Simulation summary

a-In–Ga–Zn–O with cation ratio In:Ga:Zn = 2:3:1, In atom (bonded to 5 O and 1 H; to 6 O without the defect; 2.03 Å from the defect) at an O vacancy holding two H (charge 0; as two H on metals; the missing O was bonded to 1 In, 2 Ga and 1 Zn; nearest metals Ga at 2.0 Å, Ga at 2.2 Å, In at 2.3 Å, Zn at 2.8 Å and Ga at 3.4 Å) by r²SCAN (remark: such values missed their lab check, which had only other elements; a learned potential made the glass) => ¹¹⁵In C_Q 255 MHz, electric field gradient asymmetry parameter 0.15
W_In point defect close to the interface of amorphous HfO2 on amorphous In3GaZn2O8, d = 0.7 Å from interface 2 into a-In3GaZn2O8, local coordination 6 × O by r²SCAN (remark: one site in one model; includes a wider rearrangement of the stack; not converged with the cell's size) => U_eff (q = +2) -1.53 eV
Y2O3 (amorphous), reaction Y-O + H2 → Y-H + H-O of one molecule with one Y-O bond, reaction at the bond whose TS lies lowest of those examined by PBE0-D3(BJ) on r2SCAN+rVV10 geometries (remark: barely checked against measurements; a learned potential made the glass; probably about 0.2 eV too low, to judge by coupled cluster on molecules; the search is unsure in glasses with a metal; the molecule may have easier ways to react; includes the molecule's move from another atom, where it may react more easily) => activation energy relative to the molecule's lowest-energy state next to the bond 0.08 eV
amorphous In-Ga mixed oxide with a molar In-to-Ga ratio of 3:1, In atom (bonded to 6 O at 2.12 to 2.38 Å), pristine, quenched model 5 by LAK on r2SCAN geometries (remark: such values missed their lab check, which had only other elements; a learned potential made the glass) => ¹¹⁵In C_Q -174 MHz
aqueous Si-Si bond oxidation reaction Si(SiH3)(OH)2-SiH3 + H2O2 (cluster model of silicon), concerted (one-step) oxidation with 1 M etchant and no further explicit water molecules by r2SCAN-D4/SMD//B3LYP-D4 (remark: this method missed its lab check; the change with temperature is unreliable) => lg(k/s⁻¹) per bond from Eyring theory at 80 °C and c(etchant) = 1 mol/L 1.4
isolated Ni_ad on Ta(110) (biaxial tension, ε = 3%) by RPBE (remark: not checked against measurements) => surface migration energy by the hopping mechanism, easiest direction 0.492 eV
a-In–Ga–Zn–O with cation ratio In:Ga:Zn = 2:1:3, Zn atom (bonded to 5 O at 2.00 to 2.25 Å), pristine, quenched model 6 by r2SCAN with semicore states (remark: such values missed their lab check; a learned potential made the glass) => ⁶⁷Zn quadrupole coupling C_Q (eQV_zz/h) 18.9 MHz
single Pt adatom on single-layer WS2 with its in-plane lattice constant expanded by 3% in both directions by transition-state theory on HSE06//r2SCAN+rVV10 with r2SCAN+rVV10's prefactor (remark: the same calculation in r2SCAN+rVV10 missed its lab check on barriers) => hop frequency per pathway in the easiest direction at 25 °C 250 s⁻¹, hop frequency per pathway in the easiest direction at 100 °C 30000 s⁻¹, hop frequency per pathway in the easiest direction at 250 °C 6.9e+06 s⁻¹, hop frequency per pathway in the easiest direction at 400 °C 1.4e+08 s⁻¹